DFT results

HSE06 on r²SCAN geometries gives heavily phosphorus-doped 4H-SiC (P6_3mc) with 1.56% silicon-site substitution (7.6×10²⁰ cm⁻³) (periodic neutral impurity centers of 3m symmetry, pseudo-cubic site with a first shell of 4 C, pristine r2SCAN lattice vectors, non-SOC calculation) (remark: not checked against measurements; another form is close in energy, and other methods may prefer it) a Fermi level above the conduction band edge of 0.271 eV.

HSE06 ΔSCF on r²SCAN geometries predicts that the C<sub>O</sub>-F<sub>O</sub> associate in HfZrO<sub>4</sub> (Pc) (polar orthorhombic phase, Hf and Zr in alternate (001) planes, charge +1, on the O site with 2 Zr at 2.04 to 2.16 Å and 1 Hf at 2.13 Å and the O site with 2 Hf at 2.04 to 2.13 Å and 1 Zr at 2.17 Å, atom: C with 1 O at 1.60 Å, 2 Zr at 2.15 to 2.17 Å and 2 Hf at 2.28 to 2.77 Å, part of the defect) (remark: such values missed their lab check) has a core-level C 1s binding-energy shift (relative to C on O's site at charge -2) of 2.82 eV.

optB88-vdW//r²SCAN+rVV10 predicts that the reaction [C2H5O]* + Hf(MeCp)2Me(OMe) → Me* + [C2H5O]Hf(MeCp)2(OMe) (Hf(MeCp)2Me(OMe) = methoxo(methyl)bis(methylcyclopentadienyl)hafnium) at a full inhibitor layer of ethanol (bound by EtOH → C2H5O* + ½ H2; 6.7 per nm²), less one molecule per cell, on clean W(110) (1.48 nm² supercell) (remark: not checked against measurements; the reference layer relaxed to a lower form) has a reaction energy (from the separated reactants to the adsorbed products) of -0.83 eV and a reaction energy (from the separated reactants to the separated products) of 0.00 eV.

HSE06 + transition-state theory with a kT/h prefactor gives an O vacancy near the interface of amorphous HfO2 on amorphous InGa3Zn2O8 (0.7 Å into the amorphous InGa3Zn2O8 from interface 2, total charge +1, reaction: H in the O vacancy → the vacancy + H on a nearby anion) (remark: one path at one site in one model; may include a change elsewhere in the stack; not checked against measurements) a log10 of the zero-point-corrected forward rate per second (at 125 °C) of -1.0 and a log10 of the zero-point-corrected forward rate per second (at 400 °C) of 4.9.

PBE0-D3(BJ) gives gaseous SeH(SMe) a Se-H distance (centre to ligand) of 1.474 Å, a Se-S distance (centre to ligand) of 2.180 Å, an intrinsic atomic orbital charge on the central Se of -0.04 e and a Bader charge on the central Se of 0.19 e.

HSE06+rVV10 on r²SCAN+rVV10 geometries gives one Sn atom on free-standing monolayer 1H-MoS2 with one Mo vacancy (remark: not checked against measurements; leaving the opening costs more) a barrier to pass through the sheet from its deepest site of 2.34 eV.

ωB97M-V/SMD//B3LYP-D4 gives Ga-As bond breaking by HCl(aq) in GaAs modeled as a GaCl<sub>2</sub>(H<sub>2</sub>O)-AsH<sub>2</sub> cluster (pathway with the new ligand coordinating to the metal first, 3 additional explicit waters, preformed etchant complex at 1 mol/L) (remark: this method missed its lab check; the change with temperature is unreliable; the metal has fewer neighbors than in many solids, so may react far more easily than its film; the metal may hold too few waters; ωB97M-V's barriers on metals are below measured ones) a Gibbs energy barrier at 80 °C (largest rise from the reactants or any minimum reached first) of 52.7 kJ/mol and a log10 of the Eyring rate per bond in s⁻¹ (80 °C, 1 mol/L of preassociated etchant) of 5.1.

r²SCAN+rVV10 gives the reaction O-H* + MgCp2 → O-Mg(C5H5)* + CpH (first ligand exchange) on (010)-oriented β-Ga<sub>2</sub>O<sub>3</sub> with a hydroxylated surface, 5.8 terminal and 5.8 bridge-bonded OH per nm² (1.37 nm² surface cell) a Bader charge of the reacting H atom at the transition state of 0.45 e and a Bader charge of the reacting Mg atom at the transition state of 1.75 e.

ωB97M-V//ωB97X-D3(BJ) predicts that bond cleavage in gaseous CoI(CO)⁻ yielding Co(CO)⁻ and a neutral I atom (remark: not checked against measurements; unsure, as CCSD(T) disagrees; spin-contaminated) has a dissociation energy at 0 K of 4.58 eV.

r2SCAN meta-GGA gives the Ta<sub>Hf</sub>-N<sub>i</sub> associate in monoclinic HfO<sub>2</sub> (charge 0, at a 3-fold site of O, C1 symmetry, local vibrational mode: the only one, mainly a stretch of O-N) (remark: its lab check passed, but had no case like this) a harmonic wavenumber of 921 cm-1, a harmonic wavenumber (¹⁵N in place of ¹⁴N at the defect's N) of 904 cm-1 and a harmonic wavenumber (¹⁸O in place of ¹⁶O at an O 1.49 Å from the defect's N) of 903 cm-1.

ωB97M-V//ωB97X-D3(BJ) gives the gas-phase dissociation TaCl5(NCMe)⁺ → TaCl5⁺ + MeCN (NCMe: acetonitrile) (remark: not checked against measurements) a dissociation energy at 0 K of 1.76 eV.

HSE06 hybrid DFT predicts that an In atom (bonded to 3 As at 2.68 to 2.75 Å and 1 In at 3.07 Å; 2.1 Å from the defect's centre; 6.8 Å into the In0.5Ga0.5As from the interface) at an As vacancy (charge +1; 7.9 Å into the In0.5Ga0.5As from the interface) in a stack of Al2O3 on cation-terminated In0.5Ga0.5As(001) (remark: one small model of the interface; the alloy is an ordered stand-in) has an intrinsic-atomic-orbital (IAO) charge of In (ground state) of 0.13 e.

r2SCAN meta-GGA predicts that Ti-substituted Pca2₁ Hf<sub>0.5</sub>Zr<sub>0.5</sub>O<sub>2</sub>, 6.25% of cation sites (biaxially strained (-2%) (001) film, single Hf<sub>15</sub>Zr<sub>15</sub>Ti<sub>2</sub>O<sub>64</sub> SQS, coherent polarization reversal by exchange of the polar and nonpolar spacer layers) (remark: not checked against measurements) has a switching barrier of 66.9 meV per formula unit, an energy of the reversed state relative to the start, with the dopants left in place of 0.1 meV per formula unit and a spontaneous polarization (half the charge switched along c) of 59.4 μC/cm².

r²SCAN with half a core hole predicts that an O atom (neighbours In at 2.08 Å (which has 4 O), In at 2.18 Å (5 O), In at 2.28 Å (6 O), In at 2.33 Å (5 O); 2.65 Å from the defect) at an O vacancy (charge +2; the missing O was bonded to 3 In and 1 Ga; nearest metals In at 1.7 Å, Ga at 2.5 Å, In at 2.5 Å, In at 2.6 Å and Zn at 3.0 Å) in a-InGaZnO<sub>4</sub> at a low density of 5.53 g/cm³ (remark: such values missed their lab check; a learned potential made the glass; includes a lasting rearrangement of the glass) has a shift of the onset of the O K-edge absorption (relative to the same atom without the defect) of 0.34 eV and a shift of the centroid of the O K-edge absorption (relative to the same atom without the defect) of -0.08 eV.

HSE06 hybrid DFT gives H_i in a-In-Ga-O (In:Ga = 1:1) (remark: a learned potential made the glass; not checked against measurements; some of its traps are shallow in r2SCAN, and may ionise in a larger cell) a standard deviation over sites of the energy as a hydroxyl beside two trapped electrons less that as a hydride (charge -1) of 0.35 eV.

PBEsol + Boltzmann transport with a constant mean free path predicts that Pt5Bi8I3 (C2/m) (r2SCAN structure, axes b < c < a) (remark: the same calculation in r2SCAN missed its lab check; without dispersion, so weakly bound layers or chains may lie too far apart; so anisotropic that a polycrystal's value can lie far from the mean) has an ordinary weak-field Hall coefficient at 295 K (negative if electron-like) (averaged over directions) of 18.9 ×10⁻¹⁰ m³/C.

HSE06 (as a correction to r²SCAN forces) gives zinc-blende ZnTe a lattice constant a of 6.138 Å. As measured, it has a = 6.102 Å (300 K).

ωB97M-V//ωB97X-D3(BJ) predicts that the gas-phase dissociative ionization e⁻ + SiMe3(tBu) → SiMe3⁺ + tBu + 2 e⁻ (remark: not checked against measurements) has a thermochemical threshold energy at 0 K of 9.65 eV.

r²SCAN with HSE06 band edges gives the point defect Co<sub>i</sub> in rutile SnO<sub>2</sub> (P4<sub>2</sub>/mnm) (remark: a lower state may be missing; less sure for a partly filled d or f shell; an unsure finite-size correction; the host's gap may be too narrow) a transition level above valence band (+3/+2) of 1.66 eV and a transition level below conduction band (+3/+2) of 1.20 eV.

HSE06 on r²SCAN+rVV10 geometries gives antipolar orthorhombic (Pbca) ZrO2 with Ni on 3.12% of the cation sites and compensating vacancies on 1.56% of the O sites (stress-free, one quasi-random Zr31NiO63 cell) (remark: not checked against measurements) a computed band gap (counting any defect levels) of 4.63 eV.

TASK predicts that H_i near the Si<sub>3</sub>N<sub>4</sub>/Al<sub>0.25</sub>Ga<sub>0.75</sub>N interface, both polar faces of Al<sub>0.25</sub>Ga<sub>0.75</sub>N (3.6 Å into the Al0.25Ga0.75N from interface 1, the metal face, (0001), of Al0.25Ga0.75N against Si3N4, bonded to 1 N at charge +1, bonded to 1 Al + 2 Ga at charge -1) (remark: one site in one model; its depth differs with its charge; the same calculation in HSE06 missed its lab check) has a transition level above valence band of Al0.25Ga0.75N (+1/-1) of 2.50 eV.

r2SCAN meta-GGA predicts that Ti_Zn-H complex near the a-Al<sub>2</sub>O<sub>3</sub>/a-InGaZn<sub>4</sub>O<sub>7</sub> interface (2.3 Å from interface 1 on the amorphous InGaZn<sub>4</sub>O<sub>7</sub> side) (remark: one site in one model; includes a wider rearrangement of the stack; not checked against measurements) has a passivation reaction energy (negative if exothermic) exchanging atoms with H2 molecules (Fermi level at mid-gap of amorphous InGaZn4O7) of -0.90 eV.

B2GP-PLYP-D3(BJ)//ωB97X-D3(BJ) gives the gas-phase electron-impact dissociative ionization IrH(CO)<sub>2</sub> + e⁻ → CO⁺ + IrH(CO) + 2e⁻ (remark: not checked against measurements) a thermochemical threshold energy at 0 K of 16.18 eV.

rev-vdW-DF2//r²SCAN+rVV10 predicts that HF adsorbed on the clean β-Si<sub>3</sub>N<sub>4</sub>(10-10) surface (coverage 0.76 per nm², reacted: split into F (on Si) and H (on N), 1 F-H bond opened) (remark: not checked against measurements; other products may be lower) has a reactive adsorption energy from the gas (negative if exothermic) of -4.45 eV.

r²SCAN+rVV10 gives (Li, Si)-codoped w-GaN with Li on 2.08% and Si on 4.17% of cation sites (fully relaxed, single Ga<sub>45</sub>Si<sub>2</sub>LiN<sub>48</sub> SQS) an effective coordination number of Ga of 4.0, a mean bond length of Ga of 1.941 Å, an effective coordination number of Si of 4.0, a mean bond length of Si of 1.777 Å, an effective coordination number of Li of 4.0 and a mean bond length of Li of 2.015 Å.

B2GP-PLYP-D3(BJ)//ωB97X-D3(BJ) gives the gas-phase dissociation AlH(OEt) → Al(OEt) + H (remark: not checked against measurements) a bond dissociation energy at 0 K of 1.42 eV.

RPBE//r²SCAN+rVV10 predicts that the ligand transfer O* + BBr3 → O-BBr2* + Br*, which hands Br to a top Mo atom (originally bonded to 6 O) on clean α-MoO<sub>3</sub>(010) surface (1.29 nm² surface cell) (remark: not checked against measurements; a higher saddle may lie on the way; the saddle covers only a later part of the step; the slab may be too thin) has a transition-state energy (relative to the separated reactants) of 1.47 eV.

transition-state theory on HSE06-D3(BJ)//r²SCAN+rVV10 predicts that the reaction RuO4 → RuO3* + O* (opening one of the surface's Si-O bonds) on dried amorphous SiO2, with strained, exposed Si and 1.4 free OH per nm² (1.45 nm² cell, gas at 10 Pa) (remark: r2SCAN+rVV10 missed its lab check on sticking probabilities; a higher saddle may lie on the way; an unconfirmed saddle; one patch of a glass that a learned potential made; the slab has a lower form; with estimated vibrations) has a log10 of the rate constant of the reaction from the adsorbed state in s⁻¹ (250 °C) of 7.7.

rev-vdW-DF2 gives Al(CH<sub>3</sub>CH(CH<sub>2</sub>)CH<sub>3</sub>)Cl* → Al(CH<sub>3</sub>CH(CH<sub>2</sub>)CH<sub>3</sub>)* + Cl* on the Al/Rh-terminated RhAl(110) surface (remark: this method puts whole depositions too far uphill) a reaction energy (each species adsorbed separately) of -0.02 eV.

B2GP-PLYP-D3(BJ)//ωB97X-D3(BJ) gives the dissociative attachment process e + SrBr<sub>2</sub> → Br⁻ + SrBr in the gas phase (remark: not checked against measurements) a thermochemical threshold energy at 0 K of 0.98 eV.

r2SCAN meta-GGA predicts that an O atom (bonded to 4 In; 3.75 Å from the defect) at interstitial H (charge -1; as H on metal; nearest metals In at 1.8 Å, In at 1.9 Å, Ga at 2.8 Å, Ga at 3.0 Å and Ga at 3.7 Å) in amorphous ternary oxide containing indium and gallium in a mole ratio of 3 to 1 (remark: such values missed their lab check; a learned potential made the glass; usually not the lowest form at this charge) has a quadrupole coupling C_Q of ¹⁷O of 1.69 MHz and a field-gradient asymmetry η of 0.88.

RPBE//rev-vdW-DF2 gives the reaction Ta(CH3O)* → Ta* + CH3O* on N-terminated ε-TaN(10-11) an activation barrier from the adsorbed reactant of 1.42 eV.